Computed values

Compound; Space group; Case; Functional; Remark; Result
CdPbO₂; P4mm, #99; -; rev-vdW-DF2; doubtful; electron effective mass 0.69 m_0
SiZr2GeO8; Pmm2; at 1 GPa; PBE+D3(BJ); doubtful; hole eff. mass (directional harmonic avg.) 1.360 m_0
SnSb₂Te₄; -; 2D form, +1.6% equibiaxial in-plane strain; DFT (LDA); -; "strain-induced change in total energy 4.001 meV/atom; mean in-plane 2D stress (positive = tensile) 1.701 N/m"
ordered Mg₀.₅Cd₀.₂₅Zn₀.₂₅O; R3̄m, #166; -; DFT (PBEsol); -; "G_VRH 76.34 GPa; VRH-averaged elastic modulus E 197.8 GPa; elastic stiffness coefficient c11 271.7 GPa; elastic stiffness coefficient c12 106.4 GPa; elastic stiffness coefficient c13 98.75 GPa"